Calculated properties

* orthorhombic BiMg₂O₆P (space group Cmcm), (111) surface plane: r2SCAN+rVV10 surface energy 1.15 J m-2
* orthorhombic Sc₂Cu₂O₅ (space group Pna2₁): r2SCAN+U bulk elastic modulus 156 GPa
* hexagonal MgCsI₃ (space group P6₃/mmc): DD-RSH-CAM with spin-orbit coupling calculated DD-RSH-CAM minimum direct gap minus fundamental gap 0.03 eV
* monoclinic GaCu₂Te₃ (space group Cc): r²SCAN magnetic moment 0.00 Bohr magnetons per atom
* orthorhombic PdCsAs (space group Immm): r²SCAN bulk elastic modulus 39 GPa
* monoclinic Sn₇TiZn₈Cu₁₆S₃₂ (space group Cm): r2SCANh density 4.53 g/cm^3, formation energy ΔEcp relative to the most competing phases 11 meV per atom
* MgCd4O5 (space group R-3m): r²SCAN magnetic moment 0.00 Bohr magnetons per atom
* orthorhombic Sr₂Si₅N₈ (space group Pmn2₁), (100) surface plane: r²SCAN ionization potential (IP) 5.41 eV
* ErBiO3 (space group R3c), (10-10) surface: r²SCAN surface energy 1.00 J m-2
* orthorhombic InCa₂N (space group Cmcm), (001) surface plane: r²SCAN ΔE_ads of undissociated N₂ at the r²SCAN level -0.26 eV
* monoclinic TiSi₂O₆ (space group C2/c): HSE06 calculated minimum direct energy gap 5.25 eV
* triclinic Cd₃B₂O₆ (space group P1̄): r2SCAN+rVV10 magnetic moment 0.00 Bohr magnetons per atom